First-principles data

When MnCr2O8 (space group P-3) (spins up-up-down) is calculated with HSE06, the calculated band gap is 2.9 eV.